Relaxed structures from a DFT study of an O vacancy near the interface of orthorhombic Hf0.5Zr0.5O2(100) on amorphous SiO2

They can include metastable forms and reference structures, such as a clean host or a free molecule. Learned potentials proposed many of the starting structures, and made any amorphous part.

A reaction's end (H2Hf25O173Si37Zr25), relaxed in r2SCAN under constraints:
262
Lattice="11.3069 0 0 0.0483 11.343 0 0 0 25.8547" pbc="T T T"
O 9.69 8 0.018
H 4.744 0.8 0.136
O 11.241 10.297 0.057
O 6.923 0.963 0.213
O 2.887 5.989 0.151
O 4.974 7.576 0.203
O 7.282 8.8 0.212
O 9.387 1.952 0.271
O 0.351 6.8 0.308
O 2.517 10.921 0.394
O 4.655 3.888 0.528
H 4.594 0.958 0.886
Zr 9.095 4.133 0.944
Zr 2.498 1.925 0.984
Hf 1.068 4.988 0.952
Hf 3.575 9.252 1.032
Zr 11.296 8.623 1.201
Zr 4.64 5.74 1.272
Zr 6.878 10.591 1.3
Hf 10.501 0.642 1.449
Hf 8.231 7.383 1.399
Hf 5.905 2.691 1.463
O 6.595 6.145 1.821
O 8.84 10.747 1.761
O 10.895 3.728 1.851
O 1.869 8.444 1.869
O 2.009 3.454 2.431
O 5.289 10.111 2.397
O 0.961 1.132 2.485
O 7.705 3.303 2.454
O 8.896 5.627 2.584
O 4.168 7.925 2.648
O 9.901 7.945 2.566
O 3.237 5.592 2.666
O 11.063 10.253 2.699
O 6.392 1.05 2.752
O 0.707 6.148 2.937
O 7.456 8.734 2.899
O 5.331 4.05 3.027
O 2.997 10.774 3.043
O 9.794 1.625 3.123
Zr 0.257 2.877 3.632
Zr 2.432 7.34 3.622
Zr 4.54 0.541 3.654
Zr 7.069 5.129 3.66
Zr 9.286 9.721 3.725
Hf 7.945 1.823 4.035
Hf 3.446 4.061 4.007
Hf 10.312 6.317 4.022
Hf 5.637 8.617 3.958
Hf 1.253 10.917 4.006
O 3.463 2.005 4.499
O 10.327 4.26 4.527
O 5.841 6.559 4.458
O 1.252 8.813 4.5
O 8.069 11.112 4.501
O 0.497 1.307 5.061
O 7.296 3.571 5.076
O 2.759 5.82 5.118
O 9.576 8.106 5.054
O 5.067 10.336 5.054
O 1.673 3.577 5.241
O 8.478 5.845 5.229
O 3.939 8.092 5.255
O 10.706 10.403 5.277
O 6.184 1.31 5.354
O 4.688 4.26 5.716
O 0.192 6.538 5.721
O 6.983 8.825 5.652
O 2.475 11.1 5.737
O 9.157 2.025 5.761
Zr 2.296 1.829 6.322
Zr 9.107 4.099 6.314
Zr 4.574 6.355 6.279
Zr 0.079 8.647 6.276
Zr 6.848 10.898 6.294
Hf 10.363 0.652 6.629
Hf 8.124 7.441 6.593
Hf 3.654 9.692 6.623
Hf 5.861 2.893 6.68
Hf 1.371 5.151 6.661
O 6.432 6.241 7.106
O 1.93 8.565 7.131
O 4.136 1.756 7.204
O 10.952 3.983 7.172
O 8.68 10.845 7.17
O 0.822 1.142 7.628
O 9.893 7.969 7.645
O 7.625 3.448 7.738
O 3.15 5.671 7.7
O 5.407 10.249 7.677
O 11.038 10.232 7.834
O 8.783 5.704 7.852
O 4.284 7.994 7.865
O 6.528 1.175 7.999
O 1.992 3.409 7.955
O 7.51 8.578 8.326
O 9.761 1.769 8.433
O 5.237 3.972 8.436
O 0.753 6.278 8.351
O 3.064 10.827 8.389
Zr 6.941 5.243 8.925
Zr 2.507 7.45 8.889
Zr 9.214 9.757 8.895
Zr 4.745 0.658 8.984
Zr 0.173 2.907 8.973
Hf 10.211 6.446 9.189
Hf 1.216 10.847 9.16
Hf 5.699 8.726 9.301
Hf 7.927 1.95 9.369
Hf 3.424 4.06 9.366
O 5.691 6.63 9.69
O 1.204 8.785 9.653
O 10.303 4.379 9.832
O 3.523 1.989 10.005
O 8.28 11.296 9.977
O 0.619 1.233 10.135
O 9.606 8.178 10.241
O 2.723 5.845 10.271
O 5.147 10.481 10.281
O 7.294 3.728 10.431
O 8.408 6.004 10.412
O 10.71 10.402 10.374
O 3.889 8.227 10.55
O 1.595 3.567 10.649
O 6.184 1.478 10.652
O 7.026 8.973 10.945
O 11.309 6.57 11.031
O 4.656 4.319 11.069
O 2.25 10.856 11.135
O 9.163 2.231 11.159
Zr 2.174 1.575 11.538
Zr 9.038 4.308 11.512
Zr 4.451 6.429 11.465
Zr 0.144 8.692 11.46
Hf 10.004 0.439 11.681
Zr 6.748 10.983 11.702
Hf 8.243 7.588 11.846
Hf 1.228 5.29 11.873
Hf 5.901 3.068 12.133
O 6.387 6.413 12.165
O 1.842 8.249 12.297
Hf 3.364 9.538 12.317
O 10.861 4.017 12.536
O 0.265 1.504 12.637
O 8.476 11.136 12.609
O 3.007 5.828 12.857
O 9.893 8.217 12.896
O 3.476 0.997 12.979
O 8.779 5.841 13.01
O 10.989 10.359 12.959
O 5.18 10.405 13.113
O 6.09 1.291 13.164
O 7.445 3.842 13.249
O 4.617 7.779 13.194
O 1.886 3.295 13.292
Si 0.271 2.896 13.438
O 7.294 8.331 13.537
O 4.524 3.434 13.597
Si 6.11 7.281 13.58
Si 4.798 0.52 13.804
O 0.794 5.878 13.797
Si 10.343 9.312 14.032
Si 7.809 5.189 14.161
O 2.708 9.887 14.18
Si 2.274 6.141 14.346
Si 3.154 3.522 14.409
O 6.488 6.065 14.63
O 0.311 8.739 14.829
O 11.021 2.702 14.893
O 9.211 9.634 15.143
O 2.879 4.899 15.201
O 2.544 7.463 15.208
Si 1.882 8.948 15.186
O 4.754 0.677 15.429
O 2.842 2.352 15.493
O 8.69 5 15.498
O 0.357 0.297 15.986
Si 11.047 1.766 16.212
Si 4.088 1.834 16.383
O 9.525 7.372 16.444
O 5.032 3.165 16.532
O 9.494 1.564 16.614
Si 9.22 8.961 16.635
Si 9.41 5.787 16.73
O 1.8 9.562 16.704
O 10.799 5.017 17.057
Si 0.561 10.5 17.156
O 0.525 2.627 17.333
O 7.477 3.088 17.301
O 7.793 9.156 17.434
O 10.462 9.691 17.405
Si 6.02 3.606 17.735
O 3.678 1.395 17.894
Si 8.667 2.175 17.858
Si 11.061 3.812 18.125
O 6.083 5.187 18.113
O 8.628 5.599 18.116
O 0.889 11.323 18.515
O 8.023 0.96 18.693
O 9.703 3.106 18.702
Si 7.071 8.928 18.899
O 5.544 2.793 19.046
Si 7.316 5.823 18.993
O 5.456 9.093 19.181
O 0.637 4.327 19.347
O 7.285 7.391 19.308
Si 4.253 1.872 19.354
O 1.235 6.912 19.672
O 7.796 9.96 19.912
Si 8.429 0.076 19.98
Si 0.3 10.951 19.975
O 10.059 11.295 20.049
O 0.499 9.368 20.084
O 4.755 0.585 20.169
O 3.263 2.675 20.375
O 7.438 5.04 20.393
Si 1.138 5.449 20.361
O 3.055 8.744 20.368
Si 1.524 8.243 20.557
Si 4.66 8.811 20.592
O 2.618 5.127 20.888
O 0.972 0.41 21.157
O 5.047 4.361 21.217
O 7.972 0.868 21.285
O 5.161 7.451 21.324
Si 3.528 3.922 21.416
Si 4.685 0.184 21.741
Si 6.562 4.601 21.674
O 0.173 5.531 21.665
O 5.007 9.945 21.703
O 1.091 7.941 22.095
O 7.192 3.242 22.248
O 3.254 0.497 22.361
Si 7.242 1.652 22.456
Si 1.675 0.673 22.571
O 5.761 1.019 22.616
O 6.503 5.767 22.799
Si 0.458 6.63 22.829
Si 5.458 7.007 22.857
O 3.293 3.698 23.008
O 1.312 2.155 23.126
O 4.093 6.64 23.629
O 10.407 6.797 23.683
O 6.173 8.198 23.711
O 1.269 10.947 23.71
O 8.133 1.435 23.791
O 1.615 6.197 23.855
Si 2.411 2.887 24.108
Si 2.841 6.919 24.651
O 3.214 1.757 24.916
O 2.694 8.453 25.139
Si 5.892 8.618 25.227
Si 7.987 1.904 25.306
Si 10.193 6.463 25.27
Si 1.206 11.132 25.301
O 1.823 3.623 25.477
O 10.673 4.816 25.527
O 5.222 10.039 25.616
O 7.405 3.378 25.671
O 0.657 1.249 25.842
O 8.632 5.914 25.797

A reaction's end (H2Hf25O173Si37Zr25), relaxed in r2SCAN:
262
Lattice="11.3069 0 0 0.0483 11.343 0 0 0 25.8547" pbc="T T T"
O 11.11 10.333 0.033
O 6.672 1.196 0.13
O 2.897 6.041 0.133
O 5.13 4.399 0.238
O 4.929 7.743 0.243
O 9.296 1.875 0.262
O 0.349 6.783 0.343
O 7.259 8.917 0.285
O 2.372 10.896 0.368
Zr 9.158 4.145 0.914
Zr 2.477 1.75 1.032
Hf 1.159 4.975 0.979
Hf 3.527 9.32 1.067
Hf 5.933 2.97 1.244
Zr 11.29 8.636 1.165
Zr 6.762 10.807 1.238
Zr 4.644 5.944 1.314
Hf 10.436 0.638 1.448
Hf 8.243 7.442 1.382
H 4.07 2.684 1.611
H 4.034 0.745 1.678
O 8.707 10.819 1.747
O 10.917 3.687 1.819
O 6.604 6.306 1.878
O 1.852 8.426 1.86
O 7.663 3.366 2.377
O 5.351 10.047 2.421
O 0.917 1.057 2.497
O 1.95 3.381 2.493
O 9.919 7.954 2.542
O 3.085 5.562 2.563
O 8.905 5.63 2.568
O 6.264 1.163 2.675
O 4.149 7.88 2.663
O 10.979 10.248 2.672
O 5.277 4.191 2.921
O 0.672 6.136 2.955
O 7.513 8.623 3.023
O 9.734 1.65 3.105
O 2.957 10.573 3.072
Zr 4.531 0.419 3.639
Zr 0.219 2.857 3.629
Zr 7.075 5.164 3.62
Zr 2.387 7.331 3.616
Zr 9.223 9.702 3.72
Hf 3.405 4.078 3.942
Hf 7.868 1.829 3.981
Hf 10.289 6.324 4.011
Hf 5.658 8.563 3.961
Hf 1.201 10.868 3.993
O 3.466 1.974 4.323
O 10.314 4.26 4.517
O 5.808 6.532 4.481
O 1.179 8.776 4.487
O 8 11.12 4.459
O 7.261 3.57 5.02
O 5.047 10.317 5.036
O 0.471 1.287 5.05
O 2.744 5.802 5.079
O 9.55 8.102 5.059
O 1.678 3.548 5.232
O 8.449 5.839 5.218
O 6.149 1.302 5.325
O 3.917 8.076 5.263
O 10.676 10.396 5.268
O 9.112 2.014 5.728
O 4.651 4.232 5.676
O 0.166 6.527 5.727
O 6.948 8.823 5.681
O 2.474 11.097 5.694
Zr 2.281 1.807 6.277
Zr 9.084 4.084 6.286
Zr 4.553 6.332 6.267
Zr 0.043 8.637 6.276
Zr 6.832 10.905 6.288
Hf 10.339 0.658 6.608
Hf 5.833 2.892 6.643
Hf 1.346 5.132 6.641
Hf 8.103 7.432 6.591
Hf 3.63 9.674 6.614
O 10.931 3.967 7.15
O 6.409 6.234 7.102
O 1.904 8.569 7.12
O 8.661 10.838 7.146
O 4.118 1.739 7.15
O 0.817 1.141 7.601
O 9.87 7.965 7.645
O 7.6 3.443 7.709
O 3.12 5.664 7.678
O 5.384 10.242 7.656
O 8.765 5.696 7.841
O 11.014 10.238 7.826
O 1.976 3.402 7.94
O 4.258 7.987 7.868
O 6.508 1.169 7.974
O 0.735 6.267 8.341
O 7.495 8.572 8.328
O 9.744 1.765 8.41
O 5.213 3.964 8.408
O 3.043 10.825 8.369
Zr 6.926 5.233 8.91
Zr 2.483 7.442 8.878
Zr 9.194 9.757 8.888
Zr 4.726 0.652 8.959
Zr 0.162 2.903 8.955
Hf 1.198 10.847 9.144
Hf 10.194 6.441 9.179
Hf 7.91 1.946 9.349
Hf 3.405 4.056 9.348
Hf 5.683 8.72 9.291
O 1.192 8.788 9.643
O 5.68 6.623 9.682
O 10.291 4.376 9.814
O 8.252 11.294 9.95
O 3.506 1.983 9.973
O 0.606 1.231 10.12
O 9.591 8.18 10.235
O 2.716 5.843 10.258
O 5.138 10.483 10.256
O 7.286 3.724 10.415
O 8.396 6.001 10.403
O 10.693 10.406 10.366
O 6.17 1.48 10.638
O 1.586 3.567 10.632
O 3.878 8.224 10.551
O 7.006 8.97 10.943
O 11.299 6.572 11.017
O 9.155 2.228 11.139
O 4.644 4.31 11.053
O 2.248 10.858 11.128
Zr 0.127 8.694 11.449
Zr 2.172 1.575 11.521
Zr 9.032 4.306 11.499
Zr 4.448 6.424 11.455
Hf 10.005 0.446 11.676
Zr 6.734 10.986 11.686
Hf 8.232 7.588 11.839
Hf 1.224 5.297 11.858
Hf 5.9 3.071 12.124
O 6.381 6.404 12.161
O 1.822 8.252 12.294
Hf 3.35 9.528 12.314
O 10.863 4.021 12.515
O 0.27 1.512 12.629
O 8.467 11.136 12.583
O 2.997 5.842 12.844
O 9.886 8.22 12.888
O 3.474 1.029 12.972
O 8.781 5.841 12.999
O 10.982 10.365 12.953
O 5.16 10.415 13.099
O 6.085 1.295 13.156
O 7.454 3.84 13.238
O 4.613 7.775 13.192
O 1.901 3.31 13.271
Si 0.287 2.91 13.419
O 7.288 8.325 13.532
O 4.542 3.461 13.597
Si 6.106 7.272 13.576
Si 4.789 0.53 13.798
O 0.786 5.884 13.784
Si 10.337 9.315 14.024
Si 7.818 5.186 14.156
O 2.698 9.895 14.177
Si 2.265 6.157 14.335
Si 3.165 3.543 14.396
O 6.495 6.058 14.625
O 0.302 8.751 14.831
O 11.066 2.738 14.884
O 9.203 9.634 15.133
O 2.882 4.92 15.186
O 2.528 7.476 15.205
Si 1.872 8.965 15.193
O 4.745 0.685 15.426
O 2.865 2.384 15.491
O 8.704 5.001 15.492
O 0.38 0.324 15.975
Si 11.1 1.806 16.202
Si 4.096 1.847 16.39
O 9.524 7.375 16.457
O 9.545 1.623 16.598
O 5.077 3.145 16.571
Si 9.221 8.968 16.626
Si 9.421 5.785 16.731
O 1.786 9.584 16.711
O 10.824 5.038 17.058
Si 0.548 10.531 17.155
O 0.589 2.666 17.315
O 7.519 3.06 17.378
O 7.794 9.169 17.417
O 10.453 9.715 17.396
Si 6.053 3.555 17.797
O 3.648 1.419 17.898
Si 8.751 2.177 17.885
Si 11.128 3.841 18.126
O 8.639 5.564 18.112
O 6.1 5.13 18.196
O 0.779 0.046 18.506
O 8.187 0.907 18.69
O 9.788 3.113 18.724
Si 7.111 8.921 18.893
Si 7.351 5.805 19.02
O 5.574 2.698 19.084
O 5.505 9.088 19.198
O 0.73 4.367 19.327
O 7.327 7.381 19.278
Si 4.238 1.835 19.374
O 1.394 6.919 19.713
O 7.863 9.93 19.907
Si 8.502 0.039 20.009
O 0.66 9.408 20.049
Si 0.365 10.979 20.003
O 4.64 0.492 20.152
O 10.117 11.227 20.224
O 3.321 2.659 20.447
Si 1.216 5.455 20.389
O 7.508 5.084 20.451
O 3.159 8.762 20.487
Si 1.623 8.263 20.596
Si 4.769 8.815 20.64
O 2.645 5.078 21.013
O 1.071 0.487 21.137
O 5.118 4.377 21.213
O 7.947 0.87 21.252
O 5.282 7.458 21.364
Si 3.618 3.901 21.487
O 0.186 5.57 21.638
Si 4.702 0.154 21.741
Si 6.618 4.632 21.719
O 5.186 9.952 21.726
O 1.084 7.982 22.103
O 7.267 3.268 22.272
Si 7.238 1.671 22.421
O 3.289 0.315 22.455
O 5.722 1.127 22.53
Si 1.731 0.657 22.591
Si 0.467 6.651 22.821
O 6.531 5.772 22.87
Si 5.512 7.035 22.917
O 3.493 3.65 23.092
O 1.514 2.135 23.213
O 4.108 6.729 23.638
O 10.422 6.794 23.682
O 1.161 10.957 23.678
O 8.084 1.364 23.772
O 1.634 6.224 23.837
O 6.216 8.229 23.783
Si 2.619 2.849 24.211
Si 2.836 6.973 24.644
O 3.414 1.728 25.068
O 2.647 8.5 25.148
Si 7.935 1.939 25.248
Si 10.227 6.457 25.272
Si 5.891 8.739 25.264
Si 1.071 11.148 25.264
O 7.52 3.47 25.55
O 1.966 3.599 25.536
O 10.723 4.805 25.507
O 5.21 10.173 25.611
O 0.603 1.284 25.819
O 8.676 5.932 25.82
O 9.707 8.023 25.831

A reaction's end (H2Hf25O173Si37Zr25), relaxed in r2SCAN:
262
Lattice="11.3069 0 0 0.0483 11.343 0 0 0 25.8547" pbc="T T T"
O 0.689 1.128 0.011
O 2.969 5.993 0.041
O 5.053 7.613 0.145
O 9.758 7.95 0.059
O 6.746 1.106 0.164
O 9.353 1.897 0.247
O 7.332 8.904 0.196
O 11.22 10.158 0.162
O 2.513 10.766 0.248
O 4.972 4.187 0.329
O 0.438 6.734 0.26
Hf 1.199 4.888 0.845
Hf 3.613 9.122 0.822
Zr 9.118 4.17 0.919
H 4.44 0.663 1.313
Zr 2.577 1.398 1.25
Hf 5.883 2.797 1.283
Zr 4.612 5.835 1.32
Zr 6.69 10.71 1.268
Hf 10.4 0.545 1.404
Hf 8.188 7.421 1.355
Zr 11.316 8.431 1.359
O 6.575 6.251 1.849
O 8.668 10.815 1.759
O 10.929 3.877 1.87
O 1.951 8.652 1.882
H 4.135 2.328 2.176
O 7.575 3.367 2.373
O 5.17 10.043 2.418
O 0.732 1.074 2.492
O 1.978 3.24 2.5
O 2.891 5.526 2.47
O 8.865 5.624 2.569
O 4.175 7.771 2.585
O 9.74 7.972 2.589
O 6.368 1.106 2.722
O 10.935 10.206 2.735
O 5.202 4.265 2.939
O 0.572 6.595 2.909
O 7.386 8.755 2.909
O 2.882 11.297 2.94
O 9.696 1.711 3.048
Zr 0.179 2.875 3.591
Zr 7.024 5.175 3.62
Zr 2.389 7.381 3.592
Zr 4.612 0.572 3.667
Zr 9.155 9.739 3.715
Hf 3.356 4.085 3.939
Hf 5.603 8.609 3.939
Hf 7.903 1.871 3.995
Hf 10.222 6.376 4.029
Hf 1.148 10.954 4.011
O 10.326 4.33 4.523
O 5.817 6.59 4.478
O 1.288 8.905 4.507
O 8.016 11.179 4.507
O 3.564 2.081 4.554
O 7.258 3.602 5.021
O 2.739 5.841 5.026
O 5.011 10.39 5.007
O 0.456 1.327 5.055
O 9.532 8.143 5.068
O 1.636 3.593 5.226
O 8.418 5.881 5.224
O 3.903 8.131 5.232
O 6.142 1.344 5.343
O 10.659 10.435 5.283
O 6.945 8.878 5.634
O 9.139 2.07 5.726
O 4.658 4.315 5.69
O 0.175 6.592 5.7
O 2.46 11.147 5.686
Zr 2.287 1.862 6.291
Zr 9.072 4.13 6.289
Zr 4.546 6.374 6.251
Zr 0.043 8.686 6.266
Zr 6.822 10.942 6.299
Hf 10.329 0.693 6.623
Hf 5.802 2.94 6.648
Hf 1.324 5.176 6.627
Hf 8.078 7.481 6.592
Hf 3.602 9.723 6.605
O 6.391 6.291 7.109
O 1.891 8.612 7.126
O 4.104 1.801 7.219
O 10.916 4.024 7.16
O 8.646 10.887 7.166
O 0.798 1.174 7.609
O 3.096 5.711 7.648
O 9.86 8.002 7.638
O 5.361 10.278 7.644
O 7.58 3.48 7.7
O 8.748 5.737 7.837
O 11.003 10.267 7.829
O 1.961 3.443 7.941
O 4.243 8.026 7.856
O 6.498 1.199 7.984
O 0.72 6.306 8.331
O 7.475 8.623 8.31
O 9.73 1.807 8.414
O 5.201 4.016 8.415
O 3.03 10.865 8.366
Zr 6.913 5.267 8.911
Zr 2.475 7.467 8.871
Zr 9.189 9.785 8.889
Zr 4.719 0.684 8.97
Zr 0.155 2.933 8.958
Hf 1.187 10.876 9.144
Hf 10.183 6.47 9.173
Hf 7.897 1.974 9.349
Hf 5.664 8.747 9.286
Hf 3.395 4.075 9.356
O 1.183 8.813 9.638
O 5.669 6.657 9.684
O 10.282 4.404 9.816
O 3.5 2.012 10
O 8.253 11.323 9.964
O 0.599 1.259 10.121
O 2.709 5.863 10.25
O 9.581 8.202 10.229
O 5.127 10.502 10.256
O 7.276 3.747 10.407
O 8.385 6.025 10.399
O 10.684 10.429 10.364
O 6.16 1.5 10.641
O 1.573 3.59 10.641
O 3.867 8.246 10.55
O 7.001 8.99 10.933
O 11.292 6.593 11.011
O 9.141 2.25 11.143
O 4.637 4.333 11.059
O 2.228 10.873 11.126
Zr 0.124 8.714 11.441
Zr 2.154 1.59 11.531
Zr 9.021 4.324 11.493
Zr 4.437 6.444 11.458
Hf 9.98 0.46 11.675
Zr 6.726 10.999 11.685
Hf 8.223 7.606 11.836
Hf 1.208 5.316 11.861
Hf 5.884 3.082 12.125
O 6.373 6.416 12.159
O 1.815 8.261 12.288
Hf 3.337 9.548 12.309
O 10.85 4.035 12.52
O 0.247 1.523 12.623
O 8.453 11.149 12.596
O 2.987 5.844 12.845
O 9.886 8.225 12.879
O 10.974 10.374 12.947
O 3.454 1.008 12.975
O 8.771 5.854 12.993
O 5.158 10.412 13.088
O 6.065 1.3 13.156
O 7.44 3.85 13.229
O 4.605 7.779 13.196
O 1.885 3.3 13.287
Si 0.265 2.916 13.422
O 7.28 8.337 13.527
O 4.521 3.451 13.597
Si 6.101 7.281 13.576
Si 4.776 0.52 13.794
O 0.78 5.885 13.793
Si 10.342 9.315 14.016
Si 7.814 5.19 14.149
O 2.7 9.891 14.181
Si 2.262 6.15 14.34
Si 3.151 3.528 14.408
O 6.5 6.069 14.627
O 0.308 8.751 14.821
O 11.033 2.719 14.881
O 9.207 9.616 15.125
O 2.873 4.909 15.192
O 2.53 7.469 15.209
Si 1.876 8.959 15.194
O 4.726 0.644 15.422
O 2.862 2.366 15.503
O 8.716 4.975 15.468
O 0.386 0.299 15.963
Si 11.097 1.777 16.193
Si 4.084 1.798 16.398
O 9.549 7.342 16.441
O 9.554 1.576 16.618
O 5.087 3.076 16.582
Si 9.237 8.934 16.609
Si 9.44 5.751 16.708
O 1.79 9.572 16.715
O 10.843 5.011 17.05
Si 0.547 10.516 17.154
O 0.603 2.639 17.293
O 7.526 2.975 17.422
O 7.804 9.118 17.389
O 10.456 9.69 17.388
Si 6.055 3.473 17.815
O 3.641 1.354 17.903
Si 8.782 2.123 17.921
Si 11.15 3.81 18.115
O 8.638 5.507 18.069
O 6.093 5.056 18.179
O 0.75 0.044 18.505
O 9.816 3.086 18.729
O 8.271 0.85 18.755
Si 7.141 8.854 18.866
Si 7.354 5.735 18.982
O 5.568 2.613 19.098
O 7.336 7.309 19.243
O 5.538 9.043 19.163
O 0.765 4.317 19.313
Si 4.226 1.754 19.387
O 1.495 6.837 19.701
O 0.746 9.328 19.921
O 7.92 9.833 19.888
Si 0.412 10.893 19.999
Si 8.609 11.278 20.048
O 4.606 0.41 20.178
O 10.171 11.105 20.302
O 7.518 4.982 20.393
Si 1.24 5.391 20.392
O 3.314 2.581 20.455
O 3.216 8.702 20.498
Si 1.678 8.202 20.555
Si 4.828 8.747 20.611
O 2.624 4.972 21.082
O 1.161 0.332 21.155
O 5.118 4.301 21.219
O 7.975 0.711 21.31
O 5.354 7.371 21.29
Si 3.625 3.802 21.515
O 0.155 5.571 21.587
Si 6.643 4.524 21.667
O 5.272 9.866 21.703
Si 4.728 0.049 21.761
O 1.074 7.973 22.049
O 7.294 3.158 22.202
Si 7.26 1.573 22.431
O 3.34 0.123 22.543
O 5.738 1.041 22.541
Si 1.777 0.477 22.634
O 6.616 5.675 22.809
Si 0.461 6.643 22.774
Si 5.595 6.931 22.833
O 3.53 3.5 23.106
O 1.586 1.944 23.269
O 4.188 6.59 23.532
O 1.668 6.167 23.724
O 10.443 6.807 23.672
O 6.3 8.131 23.69
O 1.141 10.792 23.7
O 8.1 1.332 23.796
Si 2.616 2.772 24.254
Si 2.908 6.844 24.508
O 2.763 8.385 24.983
Si 5.992 8.645 25.167
O 3.441 1.844 25.296
Si 7.961 1.909 25.273
O 1.797 3.692 25.306
Si 10.232 6.438 25.256
Si 1.109 10.99 25.293
O 10.65 4.792 25.476
O 5.261 10.058 25.522
O 7.473 3.417 25.587
O 8.628 5.93 25.784
